rhombohedral BaReN3 [R3m], temperature: 300, grain: 50 by Boltzmann equation in PET-MAD, on a structure that the potential relaxed and DFT didn't -> orientationally averaged κ_ph at T = 300 K from the BTE with MLIP force constants 18.49 W/(m K), largest principal value of the lattice thermal conductivity tensor at 300 K (machine learning interatomic potential, phonon BTE) 19.24 W/(m K), smallest principal value of the MLIP-based BTE lattice thermal conductivity tensor at 300 K 16.98 W/(m K), ratio of maximum to minimum directional lattice thermal conductivity at 300 K from the Boltzmann transport equation with a machine learning interatomic potential 1.13, orientation-averaged phonon thermal conductivity at 300 K excluding phonon-isotope scattering (BTE with MLIP force constants) 18.62 W/(m K), average phonon broadening relative to mode frequency at 300 K from the BTE with a machine-learning force field 0.8 %
Cs2CrSnBr6 [P4/mmm] by HSE06 hybrid DFT -> theoretical min. direct gap 1.29 eV